DFT results

formula & space group & system & functional & remark & result \\
\hline
amorphous In-Zn oxide (In:Zn = 2:1) & - & O atom (neighbours In at 2.10 Å (which has 5 O), In at 2.13 Å (5 O), In at 2.20 Å (5 O); 2.62 Å from the defect) at an O vacancy holding one H (charge +1; as H on metal; the missing O was bonded to 4 In; nearest metals In at 2.1 Å, In at 2.2 Å, In at 2.4 Å, In at 2.8 Å and Zn at 3.7 Å) & r2SCAN ΔSCF & not checked against measurements; a learned potential made the glass; the structure isn't a minimum in HSE06; without the cell's charged background, about 0.2 eV higher per unit of positive charge & E$_B$(O 1s) − ⟨E$_B$(O 1s, defect-free film)⟩ 0.31 eV \\
ordered Hf$_{0.5}$Zr$_{0.5}$O$_2$ & #7 & Y replacing Hf complexed with the H interstitial, polar orthorhombic phase, Hf and Zr in alternate (001) planes, charge 0, atom: O with 1 H at 0.98 Å, 1 Hf at 2.13 Å, 1 Zr at 2.31 Å and 1 Y at 2.34 Å, 1.0 Å from the defect & r2SCAN ΔSCF & such values missed their lab check & O 1s binding energy shift with respect to the corresponding site in the pristine bulk 2.28 eV; O 1s XPS chemical shift vs. the mean of all oxygen sites in the defect-free crystal 2.06 eV; initial-state contribution to the O 1s core-level shift relative to the same site in the perfect crystal 1.51 eV; screening contribution to the O 1s binding-energy shift with respect to the corresponding site in the pristine crystal 0.77 eV \\